Calculated properties

r2SCAN+rVV10 predicts that SSe2Tl6 (#12) has a calculated least direct gap with spin-orbit coupling of 0.69 eV.

r2SCAN+U gives V4O7F5 (P1) a volume of 12.6 Å³ per atom.

r²SCAN gives CuMnPa2O8 (P1) a formation energy of -2.80 eV per atom.

r²SCAN predicts that AuGaNSr2 (#11) has a resistivity times mean free path along worst axis of 44.9 ×10⁻¹⁶ Ω m².

r2SCAN+rVV10 predicts that CrCs2CuS4 (#15) has an electrons per atom (filled shells, Cs 5p) of 6.0, a band centre from the valence band top (filled shells, Cs 5p) of -8.44 eV, an electrons per atom (filled shells, Cu 3d) of 9.5, a band centre from the valence band top (filled shells, Cu 3d) of -2.97 eV, an electrons per atom (filled shells, Cr 3d) of 5.0 and a band centre from the valence band top (filled shells, Cr 3d) of -3.13 eV.

r2SCAN+U predicts that LiMgCrF6 (P-31c) has a volume of 10.3 Å³ per atom.

r²SCAN gives Hf5ScZr6 (#65) a formation energy of 0.08 eV per atom.

r²SCAN predicts that BaGe2Ni2 (#139) has a states at the Fermi level of 0.52 per eV per atom.

r²SCAN gives Bi2VZr6 (#189) an electrons per atom (filled shells, Zr 4d) of 3.1, a band centre from the Fermi level (filled shells, Zr 4d) of -1.63 eV, an electrons per atom (filled shells, V 3d) of 3.9, a band centre from the Fermi level (filled shells, V 3d) of -1.53 eV, an electrons per atom (filled shells, Bi 6s) of 1.6 and a band centre from the Fermi level (filled shells, Bi 6s) of -11.79 eV.

r²SCAN gives Co5CuSc6 (#71) a nearest neighbours (Sc–Co) of 2.70 Å and a nearest neighbours (Sc–Cu) of 2.78 Å.

r²SCAN predicts that Au7Mn (#225) has a field gradient Vzz (Mn) of -0.13 ×10²¹ V/m², a field gradient's asymmetry (Mn) of 0.00, a quadrupole coupling size (Mn) of 1.00 MHz and a highest NQR line (Mn) of 0.301 MHz.

r2SCAN+U predicts that Fr2LiPuBr6 (Fm-3m) has an electrons per atom (filled shells, Pu 6d) of 2.0, an electrons per atom (filled shells, Pu 5f) of 5.3, a band centre from the valence band top (filled shells, Pu 5f) of -0.55 eV, an electrons per atom (filled shells, Br 4p) of 5.5 and a band centre from the valence band top (filled shells, Br 4p) of -1.93 eV.